Mo4ZnAlC2 [P-6m2]
functional: DFT-r2SCAN
electrons per atom (filled shells, C 2p): 3.1
band centre from the Fermi level (filled shells, C 2p): -5.71 eV